Calculated properties

At the evGW@r2SCAN level, C$_{14}$H$_{8}$Se$_{2}$ (space group P2$_{1}$/c, monoclinic) ((100) in-plane biaxial strain of -1%) shows a calculated E$_{g}$ (direct) of 4.523 eV.
At the HSE06+D3 level, P$_{2}$TeO$_{8}$ (space group C2/m, monoclinic) shows a calculated E$_{g}$ (direct) of 3.529 eV.
According to HSE06@PBE, MoSeTe (space group Cm, monoclinic) ((100) in-plane biaxial strain of -1.5%) has a calculated E$_{g}$ (direct) of 1.264 eV.
According to r2SCANh, Co2WSi3 (space group P-4m2) (+1.6% biaxial strain in the (001) plane, other dimensions held) has a calculated E$_{g}$ (direct) of 1.095 eV.